Crystal & Space group & Case & Functional & Remark & Result \\
\hline
Mg at the Σ9 symmetric tilt grain boundary with [1$\bar{1}$0] tilt axis and (221) habit plane in fcc Ir & - & optimal segregation site, A = 0.89 nm² per solute atom & DFT-r2SCAN & - & shortest Mg-Ir distance from the solute 2.69 Å; Bader charge of the Mg solute 1.65 e; Voronoi volume of the Mg solute 14.6 Å³ \\
substitutional S on the Si sublattice with added H, near the interface of HfO$_{2}$/SiO$_{2}$ on Si$_{0.75}$Ge$_{0.25}$(001) with the in-plane lattice constant of Si & - & 2.5 Å below interface 1 on the Si$_{0.75}$Ge$_{0.25}$ side, top SiO$_{2}$/Si$_{0.75}$Ge$_{0.25}$(001) interface & HISS & one site in one model; the same calculation in HSE06 missed its lab check & transition level above valence band of Si0.75Ge0.25 (+1/0) 0.91 eV \\
Ni at the Σ5 (001) twist grain boundary in bcc Mo & - & substituting on the most compressed Mo site, one solute atom per 0.99 nm² & DFT-r2SCAN & this method missed its lab check & segregation energy from a substitutional site in bulk Mo (negative if bound) -0.91 eV \\
In dangling bond with two P and one O back bonds near the interface between HfO$_{2}$ and In-terminated InP(001) & - & in InP, 1.0 Å from the lower cation-terminated InP(001)/HfO$_{2}$ interface (no. 2) & HISS & one site in one model; one charge is only metastable; the carrier is trapped on other atoms nearby; the same calculation in HSE06 failed its lab check on Si and SiC & transition level above valence band of InP (+1/-1) 2.03 eV \\
sapphire (Al$_{2}$O$_{3}$) & - & Ru interstitial (Ru$_{\mathrm{i}}$), q = +3, S = 1/2, approximately C1 symmetry & DD-PBE0 on HSE06 geometries & - & net spin on all the Al atoms 0.01 electrons; net spin on all the O atoms 0.17 electrons; net spin on all the Ru atoms 0.82 electrons \\
monoclinic ZrO2 & P21/c & Ge on Zr's site next to Y on Zr's site, charge 0, spin 1/2, about C1 symmetry, nucleus: Zr with 7 O at 2.02 to 2.36 Å, 2.12 Å from the atom with the most spin & PBEsol on HSE06 geometries & a lower, rearranged state exists; the isotropic part lacks core polarization & axial ⁹¹Zr hyperfine coupling b (A∥ = a + 2b) -0.98 MHz \\
F_O in a-InGaZnO$_{4}$ (cooling rate 3 K/ps) & - & relative to half a molecule each of F$_{2}$ and O$_{2}$, electron chemical potential at the CBM, O site originally bonded to Ga at 1.89, 1.89 and 1.92 Å & DFT-HSE06 & a learned potential made the glass; not checked against measurements; one site in one model; includes a lasting rearrangement of the glass & formation energy (charge +1) -1.32 eV \\
InF$_{3}$(01$\bar{1}$2) slab & - & ligand transfer F* + AlCl(CH3)2 → CH3* + AlFCl(CH3), which hands CH3 to a top In atom (originally bonded to 6 F; already with 1 CH3 in place of as many F), in-plane supercell area: 1.17 nm2 & ωB97M-V//r²SCAN+rVV10 & r2SCAN+rVV10 missed its lab check on barriers; a higher saddle may lie on the way; a lower path may exist; the barrier may be largely the molecule's release from another site & activation barrier (from the adsorbed state) 2.33 eV; transition-state energy (relative to the separated reactants) -0.03 eV \\
CoAl & Pm-3m & antisite disorder, long-range order parameter 0.75, where 1 is ordered and 0 random, begun with parallel moments & r²SCAN on PBEsol geometries & from only two cells; this functional tends to overestimate metals' moments & density of states at the Fermi level 0.38 states/(eV atom); energy above the perfect crystal 0.156 eV/atom \\
one Ca atom on suspended single-layer 1T-SnS$_{2}$ with a closest-spaced pair of V_S, one per face & - & - & HSE06+rVV10 on r²SCAN+rVV10 geometries & the same calculation in r2SCAN+rVV10 missed its lab check & binding energy (at its deepest site, against the free atom, positive if bound) 4.57 eV; energy relative to an adatom on the pristine sheet (at its deepest site) -0.78 eV \\
zinc-blende ZnS & F$\bar{4}$3m, no. 216 & Sc-for-Zn substitution (Sc$_{\mathrm{Zn}}$), global-minimum configuration found for each charge state & DFT-r2SCAN & not checked against measurements & isotropic principal value of the elastic dipole (positive if it expands the crystal) (charge +1, Fermi level at the valence band top) 6.6 eV \\
BN & F-43m & recoiling N atom, bonded to 4 B, 184-atom cell at 0 K, kicked along [0.75 0.4 1], 54° from pointing at a bonded neighbour, on a line that passes 0.9 Å from the N atom 2.4 Å ahead, one trajectory after a recoil of 32.6 eV & RPBE on r²SCAN geometries & not checked against measurements & potential energy over the perfect crystal's (at the trajectory's highest frame) 25.77 eV \\
bulk solid Y$_{2}$O$_{3}$ & Ia-3 & etch reaction 1/2 Y2O3(s) + 3 HCl(g) + 2 THF(g) → YCl3(THF)2(g) + 1.5 H2O(g) & RPBE//r²SCAN+rVV10 & only r2SCAN+rVV10 has a lab check's verdict & overall reaction energy per atom removed -1.55 eV \\
(Bi, H) co-doped anatase TiO$_{2}$ (1 Bi_Ti + 1 H_i in 16 f.u.) & - & most stable configuration found, fully relaxed cell & DFT-PBEsol & the same calculation in r2SCAN+rVV10 missed its lab check; the rutile cell can't hold a distortion that may lower it; these methods wrongly put other TiO2 phases below rutile & energy relative to the rutile phase -40.0 meV per formula unit \\
extra O atom at an interstitial site near the amorphous SiO$_{2}$/amorphous InGaZnO$_{4}$ interface & - & 1.8 Å into the amorphous SiO2 from interface 1, bonded to 2 Si at charge +2, bonded to 2 Si at charge -2, Fermi level at the VBM of amorphous InGaZnO4, against O2 molecules & DFT-HSE06 & one site in one model; includes a wider rearrangement of the stack; the defect moves or rebonds away from this site; not converged with the cell's size; an unsure charge correction; its depth differs with its charge; not checked against measurements & formation energy (charge +2) -0.56 eV \\
polar orthorhombic (Pca21) HfO$_{2}$ with C on 1.56% of the anion sites and compensating vacancies on 1.56% of the O sites & - & polarization flipped uniformly in a stress-free Hf$_{32}$CO$_{62}$ cell, Pbcm route with oxygen moving to the other side of the cation planes & DFT (LDA) & the same calculation in r2SCAN+rVV10 missed its lab check; real films switch at far lower fields & intrinsic coercive field from the path's steepest slope (forward) 19.5 MV/cm; intrinsic coercive field from the path's steepest slope (backward) 19.5 MV/cm \\
amorphous In-Zn mixed oxide with a molar In-to-Zn ratio of 2:1 & - & In atom (bonded to 5 O; 2.93 Å from the defect) at an O vacancy (charge +2; the missing O was bonded to 2 In and 1 Zn; nearest metals Zn at 1.5 Å, In at 2.1 Å, Zn at 2.7 Å, In at 2.9 Å and Zn at 3.1 Å) & DFT-r2SCAN & not checked against measurements; a learned potential made the glass; without the cell's charged background, about 0.2 eV higher per unit of positive charge; with the core hole its sign may differ & initial-state In 1s binding-energy shift (relative to its element's mean in the defect-free film) 0.15 eV; initial-state In 1s binding-energy shift (relative to the same atom without the defect) -0.15 eV \\
rutile MgF$_{2}$ & - & Rh-for-Mg substitution (Rh$_{\mathrm{Mg}}$) & DFT-HSE06 & a further charge may be stable & lowest stable charge -1 e \\
ligand redistribution ReF$_{6}$(g) + TiCl$_{4}$(g) → ReClF$_{5}$(g) + TiCl$_{3}$F(g) & - & - & CCSD(T)//ωB97X-D3(BJ) & not checked against measurements; strong spin-orbit coupling is left out & reaction enthalpy at 298 K -13.7 kJ/mol \\
polar orthorhombic (Pca21) ZrO2 with Mg on 6.25% of the cation sites and Mo on 6.25% of the cation sites & - & stress-free, one quasi-random Zr28Mg2Mo2O64 cell & r²SCAN+rVV10 & - & mean static permittivity (at fixed strain) 27.1; static permittivity along the long axis a (at fixed strain) 22.0; static permittivity along b (at fixed strain) 28.5; static permittivity along the polar axis c (at fixed strain) 30.8 \\
bare α-quartz SiO$_{2}$(0001) with a siloxane-bridged termination & - & band of the N-C stretch of CH3 bonded to N (mixed with the C-C stretch of CH3 bonded to C; N-C stretch of CH2 bonded to C and N; 5 modes per cell) at the reacting site after the step Hf(NEtMe)4 → Hf(NEtMe)3* + NEtMe*, slab model with a cell area of 1.4 nm² & r²SCAN+rVV10 & such values missed their lab check in r2SCAN+rVV10; the product may have lower forms & harmonic wavenumber of the band's lowest mode 988 cm-1; harmonic wavenumber of the band's highest mode 1014 cm-1 \\
gaseous BBr2I & - & name: dibromoiodoborane & binary-encounter-Bethe (BEB) theory on G0W0 levels//ωB97X-D3(BJ) & not checked against measurements & electron-impact ionization rate coefficient (Maxwellian electrons, kT = 2 eV) 5.6e-16 m³/s; electron-impact ionization rate coefficient (Maxwellian electrons, kT = 3 eV) 4.5e-15 m³/s; electron-impact ionization rate coefficient (Maxwellian electrons, kT = 5 eV) 2.8e-14 m³/s; electron-impact ionization rate coefficient (Maxwellian electrons, kT = 10 eV) 1.3e-13 m³/s \\
(001)-oriented polar orthorhombic Hf$_{0.5}$Zr$_{0.5}$O$_{2}$ (space group Pca2_1) between short-circuited nitrogen-terminated TiN(111) electrodes & - & 8 cation planes (ordered alloy), rock-salt TiN under strain to fit the film, abrupt single-domain interfaces, polarization taken relative to cubic fluorite, top interface missing 1/2 O per outermost cation, polarized toward the top interface & TASK on r²SCAN+rVV10 geometries & not checked against measurements; an electrode reconstructed & out-of-plane electric field in the film (negative if it opposes the polarization) 1.0 MV/cm \\
amorphous In-Ga mixed oxide with a molar In-to-Ga ratio of 3:1 & - & Ga atom (bonded to 4 O at 1.84 to 1.88 Å), defect-free quenched configuration #6 & LAK on r²SCAN geometries & such values missed their lab check; a learned potential made the glass & quadrupole coupling C_Q of ⁷¹Ga -13.9 MHz \\